With DFT-HSE06, we obtain for a W-on-Mo substitution (site 2 of 3) in tetragonal TiNbMo₆ (space group No. 123) (1-in-24 replacement) a substitution energy E_sub of -0.1 eV.
With SevenNet-0+D3(BJ) (machine-learned potential), we obtain for a Pb-on-Au substitution in monoclinic K₃NaAu₂Sb₂ (space group No. 6) (1-in-8 replacement) a substitution energy E_sub of 0.7 eV.
Calculations on Li substituting for W (12-fold site) in W (space group Pm-3n) (1 in 32) with MS2 (remark: doubtful: it includes the strain energy of another functional's geometry) yield a substitution energy E_sub of 2.1 eV.
With DFT-PBEsol, we obtain for Ta substituting for Nb (11-fold site) in Nb5Si3 (space group Fmmm) (1 in 20) a substitution energy E_sub of 0.1 eV.
Calculations on an Ir-on-Sc substitution in zircon-type scandium orthovanadate (1-in-6 replacement) with DFT-PBEsol yield a substitution energy E_sub of 9.6 eV.
With DFT-r2SCAN, we obtain for Ga substituting for Al in NbAuAl (space group P-6m2) (1 in 12) a substitution energy E_sub of 0.2 eV.
Calculations on a Sc-on-Ta substitution in tetragonal MgTiTa (space group No. 129) (1-in-8 replacement) with DFT-PBEsol yield a substitution energy E_sub of 0.6 eV.
With DFT-r2SCAN, we obtain for W substituting for Zr (15-fold site) in Zr3AlN (space group Cmcm) (1 in 18) a substitution energy E_sub of 1.9 eV.
Calculations on a Na-on-Sb substitution (site 2 of 2) in hexagonal GST147 (space group No. 164) (1-in-16 replacement) with DFT-HSE06 (remark: doubtful: it includes the strain energy of another functional's geometry) yield a substitution energy E_sub of -0.6 eV.
With MACE-MPA-0 (machine-learned potential), we obtain for Ti substituting for Sc (site 2 of 2) in Sc6SiSe3S2 (space group C2/m) (1 in 18) a substitution energy E_sub of 1.2 eV.
With DFT-PBEsol, we obtain for a Sb-on-Te substitution (site 5 of 5) in monoclinic MgHg₄Te₅ (space group No. 8) (1-in-15 replacement) (remark: doubtful) a substitution energy E_sub of 1.1 eV.
With DFT-HSE06, we obtain for an Al-on-Mg substitution (12-fold site) in monoclinic Mg₈LaZn₄ (space group No. 12) (1-in-16 replacement) (remark: doubtful: it includes the strain energy of another functional's geometry) a substitution energy E_sub of -0.1 eV.